Simulation summary

| compound | space group | functional | ΔH_f [eV per atom] |
|---|---|---|---|
| GaIr2Mg | Fm-3m, #225 | PET-OMat-S (machine-learned potential) | -0.45 |
| GaMgZn2Sr | I4mm, #107 | r2SCAN | -0.22 |